Calculated properties

Within DFT (r2SCAN), Al deposited on GaP(110) is found to have an interface energy E_int of 0.482 J/m².
Within DFT (r2SCAN), Pt2Si deposited on SiGe(100) is found to have an interface energy E_int of 0.377 J/m².
W deposited on CdSe(10-10) was studied in DFT (r2SCAN), where its interface energy E_int equals 1.63 J/m².
Au on InAs(110) was studied in DFT (r2SCAN), where its interface energy E_int equals 0.478 J/m².